Calculated properties

[r2SCAN+rVV10] FeIr4Ru4 (I4/mmm, no. 139) (remark: doubtful: it includes the strain energy of another functional's geometry): heat of formation = 0.00 eV per atom
[r2SCAN+D3(BJ)-ATM] C4NZr5(0 1 0) (Immm, no. 71), slab thickness = 9.3 Å: E_vac − EF = 3.42 eV
[PET-OMat-S (machine-learned potential)] FeHf3Sn2Zr3 (P-62m, no. 189): θD^el = 290.7 K
[vdW-DF2] HfS4Se4Sn3 (P3m1, no. 156), neutral vacant tin site (VSn) (site 1 of 3), 36-atom supercell, referenced to the pure elements (remark: doubtful: it includes the strain energy of another functional's geometry): energy of formation = 1.17 eV
[GGA-PBEsol] BaLaO6Ti2 (P4/mmm, no. 123), neutral nitrogen interstitial (N(i)), 30-atom supercell, referenced to the pure elements: energy of formation = 2.59 eV
[r²SCAN] IrMgRuSn(1 1 0) (F-43m, no. 216), slab thickness = 4.4 Å: calculated band gap = 0.00 eV
[GGA-PBEsol] AlB2-type B2Zr, sodium on the zirconium site (NaZr), 25% Na doping: mean density of states in a window of roughly ±0.4 eV centred on EF = 0.241 states/eV per atom
[r²SCAN] Cd3S2Se4Te2Zn5 (Cm, no. 8): volume per atom = 25.5 Å³ per atom
[N12] As4Ba2Fe2OTi2 (Fmmm, no. 69): mean density of states in a window of roughly ±0.4 eV centred on EF = 0.686 states/eV per atom
[GGA-PBEsol] Pt8Zr(1 1 0) (I4/mmm, no. 139), slab thickness = 11.9 Å: mean density of states in a window of roughly ±0.2 eV centred on EF = 1.001 states/eV per atom
[GGA-PBEsol] Al3In2P5 (Cm, no. 8), neutral antisite indium on the phosphorus sublattice (InP) (site 5 of 5), 30-atom supercell, referenced to the pure elements (remark: doubtful): energy of formation = 3.88 eV
[r²SCAN] S3Te5W4 (Cm, no. 8): hole conductivity effective mass (directional harmonic mean) = 1.470 mₑ
[vdW-DF-cx] orthorhombic N2SiZn, iron on the silicon site (FeSi), 25% Fe doping: total spin moment per cell = 4 μB, maximum site-projected spin moment = 3.120 μB
[MACE-MPA-0 (machine-learned potential)] Co4MgSc2Zn (Amm2, no. 38): G_VRH = 50.61 GPa, E_Hill = 133.1 GPa, frequency of the highest optical mode at Γ in the computed cell = 330.0 cm-1, enthalpy of mixing ΔH_mix from the Cmcm end members ScCo2Zn and ScCo2Mg = 11.39 meV/atom, polycrystalline Poisson's ratio ν (Hill average) = 0.315, longitudinal acoustic velocity (polycrystalline average) = 5.508 km s⁻¹
[HSE06@PBE] K4OBr2 (I4/mmm): calculated band gap = 2.51 eV
[GAM] LaO5TiY (P1, no. 1), neutral vacant titanium site (VTi), simulation box of 32 atoms (remark: doubtful: the moment doesn't fit the electron count, so bands are partly filled on this k-mesh): total spin moment per cell = 2.89 μB, maximum site-projected spin moment = 1.043 μB
[SevenNet-l3i5 (machine-learned potential)] CsKMgPb (Pm, no. 6), gallium on the lead site (GaPb), 1-in-12 replacement: substitution energy E_sub = 0.75 eV
[r²SCAN] MgY3Pd4 (P4/mmm), neutral B interstitial, 32-atom cell, from the pure elements: energy of formation = 1.17 eV
[GGA-PBEsol] Cu2LiS2Se2Ta (P2, no. 3) (remark: doubtful): electron effective mass = 0.96 mₑ
[HSE] Br2Zn, neutral vacant zinc site (VZn) in a sheet, simulation box of 36 atoms: calculated largest gap near EF = 2.183 eV, calculated HOMO-LUMO energy gap ΔEHL = 1.973 eV
[GGA-PBEsol] Mg3Ru(1 0 0) (I4/mmm, no. 139), slab thickness = 10.2 Å (remark: doubtful: the cell's symmetry or starting geometry may have kept it from a lower structure): mean density of states in a window of roughly ±0.2 eV centred on EF = 0.750 states/eV per atom
[r2SCAN+rVV10] Ga2Te5 (I4/m, no. 87), platinum on the tellurium site (PtTe) (4-fold site), 1-in-20 replacement: substitution energy E_sub = -0.21 eV
[r2SCAN+SOC] TaPd2Zn (P4/mmm), (110) surface, 4.0 Å film (remark: doubtful: it includes the strain energy of another functional's geometry): surface energy γ = 2.03 J/m^2
[HSE] LaAuZn2Si (Imm2): calculated band gap = 0.00 eV
[GGA-PBEsol] CoTa(10-10) (P6_3/mmc, no. 194), slab thickness = 8.6 Å: E_vac − EF = 4.54 eV
[PET-OMat-S (machine-learned potential)] Ca4Au2Ge (R-3m): elastic stiffness constant C44 = 22.81 GPa, polycrystalline Poisson's ratio ν (Hill average) = 0.274, longitudinal acoustic velocity (polycrystalline average) = 3.488 km s⁻¹, polycrystalline transverse sound velocity = 1.947 km s⁻¹, θD^el = 214.4 K
[rVV10] Mo4Se5Te3 (Pm, no. 6), neutral antisite selenium on the molybdenum sublattice (SeMo) (site 3 of 4), 24-atom supercell, referenced to the pure elements: energy of formation = 3.60 eV
[LDA] ordered Cd0.25Zn0.75Se (No. 8), substitutional B impurity at the Zn site (site 1 of 3), 1 in 12 (remark: doubtful: it includes the strain energy of another functional's geometry): substitution energy E_sub = 3.01 eV
[LDA] Hf3TaC2N2 (Cmmm): mean density of states in a window of roughly ±0.4 eV centred on EF = 0.280 states/eV per atom
[r²SCAN] BCuSc(1 0 0) (Cmcm, no. 63), slab thickness = 3.4 Å: average nearest-neighbor distance = 2.138 Å, distance between the top and bottom atomic planes of the slab = 2.807 Å, shortest interatomic distance d_min = 1.728 Å
[HSE] AsAuN2Ti4(11-20) (P-6m2, no. 187), slab thickness = 7.7 Å: E_vac − EF = 3.66 eV
[GGA-PBEsol] Ir3Ru (P4/mmm, no. 123), copper on the iridium site (CuIr) (next to 8 Ir and 4 Ru), 1-in-24 replacement: mean density of states in a window of roughly ±0.4 eV centred on EF = 0.917 states/eV per atom